a bilayer of α-In2Se3 (fourfold side down) on α-In2Se3 (fourfold side up) in AcBbA AbBcA stacking, under a vertical pressure of 2 GPa, sites lettered from the bottom, anions in capitals by r2SCAN+rVV10 (remark: not checked against measurements; a layer's own planes slip at some shifts, so it may keep its form only by symmetry) -> energy (enthalpy) relative to AcBbA BcCaB stacking 221.64 meV per unit cell, vertical distance between the nearest atomic planes of adjacent layers 3.562 Å